Simulation summary

crystal  space group  system  theory  calculated band gap [eV]
tetragonal Cd2LaTaN4  I-4m2  -  AM05  0.0
orthorhombic CaPbTi2O6  Pmm2  -  HSE06  3.9
cubic BaGd  Pm-3m  +1% biaxial strain in the (001) plane  PBE  0.0
Cu2ZnSnS4  I-42m  -  HSE06  1.2